α-SrSiO3 [C2/c], -1% biaxial strain in the (010) plane by LDA -> calculated minimum direct energy gap 4.718 eV